First-principles data

wurtzite cadmium selenide in P63mc, +1% biaxial strain parallel to (10-10) / r²SCAN (remark: without LO-TO splitting) / highest phonon wavenumber at q = 0 (without LO–TO splitting) 180 cm^-1
YNiSi in P4/nmm / HSE06 (remark: without LO-TO splitting) / highest phonon wavenumber at q = 0 (without LO–TO splitting) 317 cm^-1